DFT results

Task: estimate the PBEsol result for tetragonal AuGaS₂ in P4₂/m.
Answer: formation energy -0.41 eV per atom

Task: estimate the PBEsol+D3 result for tetragonal Al₅As₄Sb in I-4 (remark: doubtful: it includes the strain energy of another functional's geometry).
Answer: formation energy -0.37 eV per atom

Q: What does r2SCAN give for trigonal Ca₃Al₃Sn₂VO₁₄ in P321?
A: The formation energy is -2.74 eV per atom.

Task: estimate the SCAN+rVV10 result for trigonal InAl₃N₃As in P3m1.
Answer: formation energy -0.73 eV per atom

Q: What does SevenNet-0 (machine-learned potential) give for tetragonal PtAgIr₆ in P4/mmm?
A: The formation energy is 0.22 eV per atom.

Q: What does RPA@r2SCAN give for rhombohedral HfNb₃Mo₃Al in R3?
A: The formation energy is -0.09 eV per atom.

Task: estimate the r2SCAN result for CaCoNiSiGe in P4mm.
Answer: formation energy -0.55 eV per atom

Task: estimate the LDA result for hexagonal HfPdAs in P-62m (remark: doubtful: it includes the strain energy of another functional's geometry).
Answer: formation energy -0.84 eV per atom